Calculated properties

Q: What does r2SCAN+rVV10 give for polar orthorhombic (Pca21) HfO2 with Mo on 12.5% of the cation sites and compensating vacancies on 6.25% of the cation sites (stress-free, one quasi-random Hf26Mo4O64 cell, uniform polarization reversal with the polar and spacer layers swapping roles) (remark: this method missed its lab check; real films switch at far lower fields)?
A: The intrinsic coercive field from the path's steepest slope (forward) is 11.9 MV/cm and the intrinsic coercive field from the path's steepest slope (backward) is 6.7 MV/cm.

Q: What does CCSD(T)//ωB97X-D3(BJ) give for the gas-phase dissociation AlMe(tBu) → Al(tBu) + CH3 (remark: not checked against measurements)?
A: The bond dissociation energy at 0 K is 1.86 eV.

Q: What does r2SCAN with semicore states give for an In atom (bonded to 5 O at 2.00 to 2.51 Å) in non-crystalline In–Ga–Zn oxide with [In]:[Ga]:[Zn] = 4:1:1 (quenched, defect-free, sample ID 3) (remark: such values missed their lab check, which had only other elements; a learned potential made the glass)?
A: The quadrupole coupling C_Q of ¹¹⁵In is -406 MHz.

Q: What does DFT-r2SCAN give for a Ga atom (bonded to 4 O; 2.81 Å from the defect) at interstitial H (charge -1; as a hydroxyl; nearest metals In at 2.6 Å, In at 2.7 Å, Ga at 2.8 Å, In at 2.8 Å and In at 3.0 Å) in a-InGaZnO₄ (cooling rate 270 K/ps) (remark: not checked against measurements; a learned potential made the glass; metals trap two of the electrons, and in HSE06 such forms are almost never as stable as charge +1; includes a lasting rearrangement of the glass; without the cell's charged background, about 0.2 eV higher per unit of positive charge; with the core hole its sign may differ)?
A: The initial-state Ga 1s binding-energy shift (relative to its element's mean in the defect-free film) is 0.09 eV and the initial-state Ga 1s binding-energy shift (relative to the same atom without the defect) is -0.08 eV.

Task: estimate the r2SCAN+rVV10 result for the etch step (*Ge)2(*SiH)SiH + F2(g) → (*Ge)2SiHF + *SiHF (F2 breaking the Si-Si dimer bond; Ge in place of two of the site's Si neighbours) on (2×1)-reconstructed Si(100) carrying one H on every dimer atom (1.18 nm² supercell) (remark: not checked against measurements).
Answer: reaction energy (from the separated reactants to the product) -7.90 eV and reaction energy (from the separated reactants to the product, at the best site found) -7.97 eV

Q: What does r2SCAN+rVV10//rev-vdW-DF2 give for the Ru(101̄1) surface reaction Ru(acac)3* + O* → Ru(CH₃C(O)CHC(CH₂)O)(acac)2* + OH* (acac: acetylacetonate) (remark: the same calculation in rev-vdW-DF2 missed its lab check; close to its periodic image, so may depend on the cell's size; the barrier may be too low, as DFT didn't follow the whole path)?
A: The activation barrier from the separately adsorbed reactants is 1.06 eV.

Task: estimate the r2SCAN ΔSCF on HSE06 geometries result for a Si atom (bonded to 3 O at 1.61 to 1.67 Å and 1 Si at 2.31 Å; 1.3 Å from the defect's centre; 1.4 Å into the amorphous SiO2 from the SiO2/HfO2 interface nearest the channel's upper face) at an O vacancy (charge 0; 2.5 Å into the amorphous SiO2 from the Si/SiO2 interface at the channel's upper face) in a stack of HfO₂-on-SiO₂ dielectric stack on the (110) surface of silicon (remark: atoms' shifts narrowly missed their lab check; one small model of the interface; the frozen core made Si's shifts 12% too large in test molecules).
Answer: core-level Si 2p binding-energy shift (relative to the same atom without the defect) -0.70 eV

Task: estimate the r2SCAN with semicore states result for an In atom (bonded to 6 O at 2.07 to 2.41 Å) in non-crystalline In–Ga–Zn oxide with [In]:[Ga]:[Zn] = 1:3:2 (quenched, defect-free, sample ID 2) (remark: such values missed their lab check, which had only other elements; a learned potential made the glass).
Answer: quadrupole coupling C_Q of ¹¹⁵In -254 MHz

Task: estimate the transition-state theory on r2SCAN+rVV10 result for the reaction Si-O + H2 → Si-H + H-O of one molecule with one Si-O bond in amorphous SiO₂ (OH/Si = 1/6, modeled as Si₃₆O₇₅H₆) (local geometry of one site selected for a low transition state: Si–O 1.63 Å, Si–O–Si 138°, 4 O nearest neighbours at the attacked Si, 2 Si at the leaving O) (remark: not checked against measurements; the glass is a bond-switching model; no tunnelling or back reaction).
Answer: log10 of the prefactor in s⁻¹ (including the zero-point term, 25 °C) 10.1, log10 of the rate constant in s⁻¹ (once the molecule is beside the bond, 400 °C) -6.0, log10 of the rate per bond in s⁻¹ (in equilibrium with the gas at 1 bar, 400 °C) -8.8, log10 of the prefactor in s⁻¹ (including the zero-point term, 400 °C) 10.1, log10 of the rate constant in s⁻¹ (once the molecule is beside the bond, 900 °C) 0.7 and log10 of the rate per bond in s⁻¹ (in equilibrium with the gas at 1 bar, 900 °C) -2.1

Task: estimate the rev-vdW-DF2 result for the SiI₂CH₂CHCH₂* → SiICH₂CHCH₂* + I* step on the Si-terminated IrSi(011) slab (axes b < a < c) (remark: the saddle has no imaginary mode on a rigid slab).
Answer: Si-I distance in the transition state (breaking bond) 2.80 Å, net Bader charge on the adsorbate in the transition state -0.81 e and zero-point correction to the forward barrier -0.01 eV

Q: What does one-shot HSE06 on r2SCAN+rVV10 orbitals and geometries give for a free-standing (100) film of 8 cation layers cut from tetragonal (P42/nmc) Hf0.5Zr0.5O2 (indexed on a 3.6 × 3.6 × 5.2 Å cell, Hf and Zr in alternate planes, with 4 H2O taken up on each face per 37 Å² cell) (remark: the same calculation in r2SCAN+rVV10 missed its lab check; rough, as the bare film leaves this phase)?
A: The energy change from the bare film (per H2O taken up, negative if favorable) is -0.898 eV.

Q: What does scalar-relativistic LDA give for a pair of neutral Y and Ir atoms in vacuum (lowest state found, E(AB) − E(A) − E(B)) (remark: not checked against measurements)?
A: The interaction energy (0.35 Å apart) is 10112.3 eV, the interaction energy (0.4 Å apart) is 6952.6 eV, the interaction energy (0.45 Å apart) is 4878.1 eV, the interaction energy (0.5 Å apart) is 3448.4 eV, the interaction energy (0.6 Å apart) is 1834.3 eV and the interaction energy (0.7 Å apart) is 1054.0 eV.

Task: estimate the CCSD(T)//ωB97X-D3(BJ) result for the gas-phase dissociation Se(OMe)2 → Se(OMe) + OCH3 (remark: not checked against measurements).
Answer: bond dissociation energy at 0 K 2.51 eV

Q: What does PBE0-D3(BJ) give for the gas-phase reaction GaMe2(tBu) → GaHMe2 + Me2C=CH2 (remark: the same calculation in ωB97M-V missed its lab check)?
A: The activation enthalpy at 298 K (one step) is 141.9 kJ/mol and the activation entropy at 298 K and 1 bar (one step) is -32 J/(mol K).

Q: What does HSE06 (partly with r2SCAN force constants) + T-matrix and Boltzmann transport give for oxygen-site carbon (C(O)) in zincite (ZnO) (neutral defect with 2 unpaired electrons, concentration 1 × 10²⁰ cm⁻³) (remark: the same calculation in r2SCAN missed its lab check; leaves out scattering by the defect's spin or reorientation; the change in the bonds probably reaches beyond the atoms calculated; from a small supercell, whose images affect the defect strongly; the longest shear waves are probably too slow)?
A: The mean phonon-defect scattering rate from the mass change alone (0.5 THz) is 3.9e-05 ns⁻¹ and the mean phonon-defect scattering rate from the mass change alone (1 THz) is 0.00055 ns⁻¹.

Q: What does DFT-r2SCAN give for an O atom (bonded to 2 Ga and 1 Zn; 3.42 Å from the defect) at an O vacancy holding one H (charge +1; as H on metal; the missing O was bonded to 2 In, 1 Ga and 1 Zn; nearest metals Ga at 1.9 Å, Zn at 2.5 Å, In at 2.7 Å, In at 3.1 Å and In at 3.6 Å) in non-crystalline In–Ga–Zn oxide with [In]:[Ga]:[Zn] = 3:2:1 (remark: such values missed their lab check; a learned potential made the glass)?
A: The quadrupole coupling C_Q of ¹⁷O is 3.14 MHz and the field-gradient asymmetry η is 0.24.

Q: What does rev-vdW-DF2 give for the reaction CF3C(O)CC(CF)O* → CC(O)CC(CF3)O* + F* on Al-terminated θ-CuAl2(001) (remark: not checked against measurements; the surface itself rearranges)?
A: The reaction energy (each species adsorbed separately) is -1.88 eV.

Task: estimate the r2SCAN+rVV10//rev-vdW-DF2 result for CHCHCHCHCC* → CCHCHCHCC* + H* on Cu(111) (remark: not checked against measurements).
Answer: reaction energy (each species adsorbed separately) 0.08 eV

Task: estimate the rev-vdW-DF2//r2SCAN+rVV10 result for a neutral Ge atom on Si's site in adsorbate-free Si(001)-(2×1) strained biaxially by −1.5% in the surface plane (2.29 nm² supercell) (remark: r2SCAN+rVV10 missed its lab check).
Answer: segregation energy from the ninth atomic layer to the sixth atomic layer (negative if favourable) 0.00 eV

Task: estimate the CCSD(T)//ωB97X-D3(BJ) result for the gas-phase dissociation Sb(vinyl)Cl2 → SbCl2 + C2H3 (remark: not checked against measurements).
Answer: bond dissociation energy at 0 K 2.83 eV

Q: What does r2SCAN+rVV10 give for an MFM capacitor at V = 0 (film: Pca21 Hf₀.₅Zr₀.₅O₂ (001), both electrodes: W (110)) (8 cation planes thick, ordered alloy, bcc W strained to fit the film, abrupt single-domain model, polarization counted from cubic fluorite, with La in place of all the outermost cations and 1/2 O removed for each outermost cation at its top interface, polarized away from the top interface, at the interface that the polarization points away from) (remark: not checked against measurements; the film reconstructed here)?
A: The distance from the film's outermost cations to the electrode's first plane is 3.21 Å, the buckling of the electrode's first plane is 0.43 Å, the Bader charge of the nearer half of the electrode is 1.68 e/nm², the mean Bader charge of the film's outermost O is -1.20 e and the greatest height of the film's O beyond its outermost cations is 1.96 Å.

Task: estimate the B2GP-PLYP-D3(BJ)//ωB97X-D3(BJ) result for gaseous V(NMe2)3 (name: tris(dimethylamido)vanadium) (remark: the singlet is spin-contaminated, so the true gap is probably about twice this).
Answer: electronic energy of the singlet relative to the triplet 0.45 eV

Q: What does r2SCAN+rVV10 give for polar orthorhombic (Pca21) ZrO2 with Sc on 6.25% of the cation sites, compensating vacancies on 1.56% of the O sites and uncompensated vacancies on 1.56% of the O sites (stress-free, one quasi-random Zr30Sc2O62 cell)?
A: The volume per cation site is 33.80 Å³ and the mean polar displacement of the anions from their fluorite sites is 0.273 Å.

Task: estimate the ωB97M-V//r2SCAN+rVV10 result for (ethylcyclopentadienyl)(pyrrolyl)ruthenium adsorbed on amorphous SiO₂ with a methylated surface, used as a model of SiOCH, having 2.8 Si-CH₃ and 1.4 OH per square nanometer (surface cell area 1.45 nm²) (remark: not checked against measurements; one patch of a glass that a learned potential made; the slab may have a lower form).
Answer: molecular adsorption energy (negative if bound) -1.08 eV